Calculated properties

[r2SCAN+rVV10] fluorinated bixbyite Y2O3(111), with 9.3 F per nm², etch step *YF3 + HF(g) → *YF3-F + H (on 1 O), where F is shared with Y (HF splitting its H-F bond), 1.94 nm² cell (remark: the surface has many forms, and lower ones may exist): new Y-F bond length in the product = 2.50 angstrom